AlVC2 (P3m1), +2% uniaxial strain along [0001] by PET-OMat-S (machine-learned potential) => average volume per atom 10.9 Å3/atom
Cd2ZnS2Se (P3m1) by r2SCAN meta-GGA => enthalpy of formation -0.80 eV atom⁻¹